Computed values

We ran r²SCAN on Ni3Si in Pm-3m and found that its density of electronic states g(E) within roughly 0.2 eV on either side of the Fermi level is 0.547 states/eV per atom, its mean Fermi velocity ⟨v_F⟩ is 1.579 10⁵ m/s, its ħω_p (directional average) is 1.973 eV and its (ρλ)_avg over directions is 22.72 10⁻¹⁶ Ω m². We ran HSE06 on VRuIrPt in Pmmm (lattice parameters set to VFeIrPt values) and found that its density of electronic states g(E) within roughly 0.2 eV on either side of the Fermi level is 0.319 states/eV per atom and its mean Fermi velocity ⟨v_F⟩ is 7.632 10⁵ m/s. When PtBiTe in Pmn21 (+0.8% uniaxial strain along [001]) is calculated with LDA, the density of electronic states g(E) within roughly 0.2 eV on either side of the Fermi level is 0.528 states/eV per atom. We ran WC on LaLuZrGa2 in I-4m2 and found that its density of electronic states g(E) within roughly 0.2 eV on either side of the Fermi level is 1.051 states/eV per atom. We ran GGA-PBEsol on Ti2Al3 in Fdd2 and found that its density of electronic states g(E) within roughly 0.2 eV on either side of the Fermi level is 0.578 states/eV per atom, its Voigt–Reuss–Hill shear modulus is 78.07 GPa, its Hill Young's modulus E_H is 191.1 GPa, its Poisson's ratio from the Hill-averaged bulk and shear moduli is 0.224, its polycrystalline longitudinal sound velocity is 7.692 km s⁻¹ and its transverse elastic wave velocity in the polycrystal is 4.589 km s⁻¹. When TaAlPt3 in Cmcm is calculated with optB88-vdW, the density of electronic states g(E) within roughly 0.2 eV on either side of the Fermi level is 0.341 states/eV per atom. When In5N2As3 in R3m (at 3 GPa) is calculated with r²SCAN, the density of electronic states g(E) within roughly 0.2 eV on either side of the Fermi level is 0.085 states/eV per atom. When NaGaTe2 in P-3m1 is calculated with BEEF-vdW, the density of electronic states g(E) within roughly 0.2 eV on either side of the Fermi level is 0.262 states/eV per atom and the mean Fermi velocity ⟨v_F⟩ is 3.513 10⁵ m/s. We ran HSE06 on RhAu in I41/amd (on the lattice of RhPt) and found that its density of electronic states g(E) within roughly 0.2 eV on either side of the Fermi level is 0.457 states/eV per atom, its spin polarization around the Fermi energy is -49.05 % and its largest local magnetic moment (spin contribution) is 1.121 Bohr magnetons. We ran vdW-DF3-opt1 on SnGeIn2S5 in R3m and found that its density of electronic states g(E) within roughly 0.2 eV on either side of the Fermi level is 0.211 states/eV per atom. We ran r2SCAN+D3(BJ) on WTiS2Se2 in P-6m2 and found that its density of electronic states g(E) within roughly 0.2 eV on either side of the Fermi level is 0.155 states/eV per atom. When BaSr2InO in P4/mmm is calculated with SOGGA, the density of electronic states g(E) within roughly 0.2 eV on either side of the Fermi level is 0.795 states/eV per atom, the Voigt–Reuss–Hill shear modulus is 23.86 GPa, the Hill Young's modulus E_H is 59.74 GPa, the second-order elastic constant C11 is 63.52 GPa, the second-order elastic constant C12 is 39.70 GPa and the second-order elastic constant C13 is 20.38 GPa.